an O vacancy near the interface of orthorhombic HfO2(100) on amorphous Al2O3 (5.1 Å into the amorphous Al2O3 from interface 2, at a site bonded to 3 Al) was studied in hybrid DFT (HSE06) (remark: one site in one model; a metastable level; a lower structure may be missing; this method missed its lab check), where its Et − EV (+2/+1, o-HfO2) equals 3.42 eV, its EC − ε(+2/+1) for orthorhombic HfO2 equals 2.61 eV, its Et − Ev (+2/+1), a-Al2O3 equals 3.06 eV and its trap depth below the conduction band of amorphous Al2O3, +2/+1 transition equals 2.38 eV.